DFT results

harmonic transition-state theory on optB88-vdW//rev-vdW-DF2 gives *NH2NH → *NH2N + *H over W(110) (remark: the same calculation in rev-vdW-DF2 missed its lab check on barriers) a log10 of the forward rate constant in s⁻¹ at 200 °C of 3.3, a log10 of the forward rate constant in s⁻¹ at 300 °C of 5.1, a log10 of the forward rate constant in s⁻¹ at 400 °C of 6.4 and a log10 of the reverse rate constant in s⁻¹ at 300 °C, per site at unit coverages of -1.6. LAK + Landauer transport gives interstitial F solute at the Σ5 symmetric tilt grain boundary with boundary plane (310) and tilt axis [001] in L1_2-structured Al3Sc (0.95 at/nm² of solute) (remark: the same calculation in r2SCAN missed its lab check on pure metals' clean boundaries; may not be converged) a change in specific resistance relative to the clean grain boundary of 0.030 fΩ m², an area-specific resistance of 1.84 fΩ m², an average electron reflection coefficient of 51.5 % and a Landauer G/A of 0.2800 ×10¹⁵ S/m². ωB97M-V//ωB97X-D3(BJ) predicts that gaseous Rh(hfac)(CO) (hfac: hexafluoroacetylacetonate) has a spin multiplicity M of the ground electronic state of 1. r2SCAN+rVV10 predicts that the reaction O-H* + Mo(NtBu)2(NMe2)2 → O-Mo(NtBu)2(NMe2)* + HNMe2 (Mo(NtBu)2(NMe2)2 = bis(tert-butylimido)bis(dimethylamido)molybdenum) at a full inhibitor layer of acetic acid (bound by AcOH + OH* → C2H3O2* + H2O; 3.4 per nm²) on amorphous SiO2 with 4.1 OH per 100 Å² of surface (1.45 nm² surface unit cell) (remark: not checked against measurements; one patch of a glass that a learned potential made; the separated products may be too high; the slab has a lower form) has a reaction energy including product desorption, relative to the separated reactants of -0.24 eV. ωB97X-D3(BJ) gives gaseous ZrF4(OMe2)⁻ (doublet, anion of: (dimethyl ether)tetrafluorozirconium) (remark: the ion is at best metastable) a center-to-ligand d_min(Zr–F) of 1.986 Å, a maximum centre-to-ligand Zr–F distance of 2.033 Å, a Zr–O interatomic distance of 2.595 Å, a smallest F–Zr–F bond angle of 95 degrees, a largest F–Zr–F bond angle of 154 degrees and a minimum F-Zr-O angle of 71 degrees. r2SCAN meta-GGA gives the V_{C}-V_{C} associate in zinc-blende SiC (ground-state configuration in each charge state) (remark: not checked against measurements) an Ω_rel for q = +2 with EF at the valence-band maximum of -1.8 Å3, a charge-state +2 relaxation volume, Fermi level pinned to the conduction band edge of -2.7 Å3, a minimum dE_f/dε over defect orientations for biaxial tensile strain in the (001) plane, q = +2, EF at the VBM of 5 meV/%, an upper bound over defect orientations of the formation energy change per unit tensile biaxial strain in the (001) plane, charge +2, Fermi level at VBM of 94 meV/%, a dE_f/dε for uniaxial stress ∥ [110] (ε > 0 in tension, q = +2, EF = E_VBM, min. over orientations) of -121 meV/% and a max. dE_f/dε over orientations (uniaxial stress ∥ [110], tensile ε > 0, q = +2, EF = E_VBM) of 127 meV/%. PBEsol ΔSCF on r2SCAN geometries gives Ge on Al's site next to a vacancy of Al in α-Al2O3 in R-3c (charge -2, atom: O with 2 Al at 1.80 Å and 1 Ge at 1.85 Å, 1.9 Å from the defect) (remark: such values missed their lab check) a binding-energy shift of the O 1s photoemission peak from its position in the defect-free material of -1.02 eV. rev-vdW-DF2//r2SCAN+rVV10 gives MoO2Br2 adsorbed on β-Si3N4(0001) with 6.0 OH/nm² and 6.0 NH/nm² (1.50 nm² surface unit cell) (remark: not checked against measurements; the slab has a lower form) a molecular E_ads, negative for exothermic adsorption of -0.64 eV. CCSD(T)//PBE0-D3(BJ) gives the gas-phase reaction MoMe5 → MoMe4 + Me a bond-breaking enthalpy at 298 K of 139.8 kJ mol⁻¹. PBEsol ΔSCF on r2SCAN+rVV10 geometries predicts that a C atom (bonded to H and 2 C) of intact adsorbed Pt(MeCp)Me3 on bare (110)-oriented molybdenum surface (at a coverage of 0.89/nm²) (remark: not checked against measurements; partly dissociated, with a bond stretched by over 18%) has a core-level C 1s binding-energy shift (relative to C bonded to H, 2 C and Pt in gaseous Pt(MeCp)Me3, 1.43, 1.43 and 2.33 Å from its heavy neighbours, after adding the adsorbate-free surface's work function) of -1.54 eV. HSE06 on r2SCAN geometries predicts that an O atom (bonded to 1 In, 1 Ga and 2 Zn; 3.00 Å from the defect) at an O vacancy (charge 0; the missing O was bonded to 1 In, 2 Ga and 1 Zn; nearest metals In at 1.6 Å, Zn at 2.0 Å, Ga at 2.3 Å, Ga at 2.5 Å and Ga at 2.8 Å) in amorphous InGaZnO4 (a-InGaZnO4) (remark: such values missed their lab check; a learned potential made the glass) has a ¹⁷O NMR quadrupolar coupling parameter C_Q of 2.73 MHz. r2SCAN+rVV10//rev-vdW-DF2 predicts that the reaction CNH* → NH* + C* on Al-terminated RuAl(100) (remark: the same calculation in rev-vdW-DF2 missed its lab check) has a barrier height from the adsorbed reactant to the transition state of 1.24 eV. ωB97M-V without VV10//ωB97X-D3(BJ) gives gaseous AsCl2(NEtMe) (name: dichloro(ethylmethylamino)arsine) (remark: not checked against measurements) a mean electronic polarisability at zero frequency of 16.0 Å3. PBE0-D3(BJ)/SMD//B3LYP-D4 predicts that the aqueous cleavage of the Ge-Ge bond of GeH2(OH)-GeH3 (a cluster model of germanium) by HF2⁻ (3 further explicit waters, etchant at 1 mol/L, direct path with no adduct) (remark: this method missed its lab check; the change with temperature is unreliable; the vibrations don't confirm a saddle; ωB97M-V's barriers for Ge and SiGe are far above those from measured etch rates) has a log10 of the Eyring rate constant per bond (s⁻¹) at 80 °C and 1 M etchant of -7.7. ωB97M-V/SMD//B3LYP-D4 gives the aqueous cleavage of the Si-N bond of SiF3-NH2 (a cluster model of silicon nitride) by H3PO4 (3 further explicit waters, etchant at 1 mol/L, associative path) (remark: this method missed its lab check; no saddle was found, so a constrained structure stands in for it) a first transition-state free energy referenced to the reactants at infinite separation (silicon–oxygen bond formation, 25 °C) of 31.2 kJ mol⁻¹. PBE0-D3(BJ)//ωB97X-D3(BJ) predicts that the reaction Ru(OH)3(g) + e⁻ → Ru(OH)2(g) + OH⁻(g) (remark: not checked against measurements) has a thermochemical threshold Eth(0 K) of 1.39 eV.